gaseous IrCl2(OH)⁻, doublet, anion of: dichloro(hydroxo)iridium by ωB97X-D3(BJ) -> zero-point energy 0.435 eV, lowest harmonic wavenumber 71 cm-1, highest harmonic wavenumber 3780 cm-1